Simulation summary

| Crystal | System | Theory | Remark | Decadic logarithm of the uptake rate ratio r(Cu(111))/r(Si3N4) at 150 °C |
|---|---|---|---|---|
| bare Cu(111) against amorphous Si3N4 having 4.3 NH2 and 4.3 NH sites per nm² | initial uptake of Si(NCO)4 with no inhibitor, precursor supplied at 10 Pa | transition-state theory on optB88-vdW//r²SCAN+rVV10 (no better than guessing on published processes) | r2SCAN+rVV10 missed its lab check on sticking probabilities; first steps on ideal surfaces, not a film's selectivity; one patch of a glass that a learned potential made; the slab has a lower form; this approach missed its lab check on selectivity; uptake on Cu(111) may be too high | -11.0 |